Simulation summary

sodium calcium iridium hydride (NaCaIrH6) (F-43m), point defect V(Ir)^0, calculated in a cell of 72 atoms / TM (remark: doubtful: the moment doesn't fit the electron count, so bands are partly filled on this k-mesh) / net spin magnetic moment per cell: 0.852 μB / largest atomic spin magnetic moment: 0.022 μB
Au4CuGa intermetallic (Cmmm) / r²SCAN+D3(BJ)-ATM / DOS within ~0.2 eV of E_F: 0.281 states/eV per atom
Hf3ZrS2Se6 (Pm), sheet, 2 layers / r²SCAN+D3(BJ) / E_vac − E_CBM: 5.11 eV
Sr3PtSn3 (P-1), Na substituting for Sr (15-fold site), 1 in 12 / HSE / DOS within ~0.4 eV of E_F: 0.347 states/eV per atom
ZrAg4 intermetallic, film with its surfaces parallel to the (001) planes, roughly 14 Å in thickness, a {110} face of the cubic parent, outermost silver substituted with cadmium / HSE / DOS within ~0.2 eV of E_F: 0.459 states/eV per atom
ordered Rb0.8K0.2F (I4/m), point defect Cs(Rb), site fraction 1/12 / DFT-LDA / calculated largest E_g near the Fermi energy: 5.290 eV / calculated E_LUMO − E_HOMO: 5.290 eV
ramsdellite TiO2, point defect Ir(Ti), site fraction 1/8 / r²SCAN+rVV10 / net spin magnetic moment per cell: 1 μB / largest atomic spin magnetic moment: 0.517 μB
Cu2AgPSe4 (100) (I-42m), 5.7-Å-thick slab / DFT-LDA / calculated bandgap: 1.38 eV
bismuth tungsten oxide (Bi2WO6) (Aea2) / HSE12 / calculated largest E_g near the Fermi energy: 3.889 eV / calculated E_LUMO − E_HOMO: 3.889 eV
ordered GaTe0.125Se0.75S0.125 (P3m1), point defect V(Ga)^0 (site 2 of 8), calculated in a cell of 48 atoms / r²SCAN+D3(BJ)-ATM / calculated largest E_g near the Fermi energy: 0.976 eV / calculated E_LUMO − E_HOMO: 0.000 eV
RhGeTe (Pbca) / r²SCAN / lattice parameter a: 6.391 Å / b-axis length: 6.427 Å / unit-cell edge length c: 11.61 Å
BaIrO3 (C2/c), Br substituting for O (site 5 of 5), 1 in 18 / SevenNet-0 (machine-learned potential) / substitution energy E_sub: 2.06 eV
Ti4Fe2As3 (Amm2), (010) surface, 22.1 Å film / GGA-PBEsol / workfunction: 4.00 eV
strontium gallium oxide (SrGa2O4) (Ama2), point defect N(O) (site 1 of 3), site fraction 1/24 / r²SCAN / substitution energy E_sub: 5.06 eV
Zr2CrTi2Mn intermetallic (Cmcm) / PET-OMat-S (machine-learned potential) / E_f: -0.05 eV per atom
MnIr3 intermetallic (I4/mmm), point defect V(Mn)^0, calculated in a cell of 32 atoms / r²SCAN / average displacement of first-nearest-neighbor atoms away from the defect site: -0.028 Å / largest atomic shift in the host crystal: 0.041 Å